PbCdI4 [I41/a], ion: Mn2+
functional: r2SCAN+U, scaled to measurement
r2SCAN+U-derived photon energy of Mn(II) emission: 2.19 eV

Fe10Pd17Al3 [C2]
functional: r2SCAN
total magnetic moment per atom: 1.2 μB per atom

CaCdTe2O8 [P2/c]
functional: r2SCAN
average volume per atom: 14 Å3/atom

Sr16PbSn7O32 [P2/m]
functional: r2SCANh
total magnetic moment per atom: 0.0 μB per atom

NaSr5GeSe5 [Pm]
functional: r2SCANh
formation energy from the elements: -2.0 eV/atom

SbAsS3 [Pnma]
functional: r2SCAN+rVV10
average volume per atom: 24 Å3/atom

Cs4Li4Cu2Ga2Se5S3 [P2]
functional: r2SCAN
average volume per atom: 25 Å3/atom

tristrontium silicate [P4/ncc]
functional: r2SCAN+U ΔSCF, scaled to measurement
estimated position of the lowest-energy 4f–5d absorption of trivalent cerium: 2.94 eV

rock-salt barium sulfide
functional: r2SCAN
total magnetic moment per atom: 0.0 μB per atom

Fe2B [P-62m]
functional: r2SCAN
B0: 210 GPa
experiment: Fe2B (I4/mcm): bulk modulus = 164 GPa

Na3SbO [C2/m]
functional: r2SCAN+rVV10
mass density: 2.91 g/cm^3
formation energy ΔEcp relative to the most competing phases: 56 meV atom⁻¹
energy of cohesion: 2.86 eV/atom

Pd2In3 [P-3m1]
functional: r2SCAN
total magnetic moment per atom: 0.0 μB per atom

MgPtSc8Te8 [R-3]
functional: r2SCAN
modulus of rigidity: 34 GPa
tensile modulus: 84 GPa

Hf4AlN2 [Cmcm]
functional: r2SCAN
total magnetic moment per atom: 0.0 μB per atom

Ba2CdTe3 [Pnma]
functional: r2SCAN+rVV10
modulus of rigidity: 17 GPa
tensile modulus: 45 GPa

pyrochlore Pb4Ru4O13
functional: r2SCAN
energy gain of the FM state over the most stable alternative spin configuration: -131 meV per magnetic atom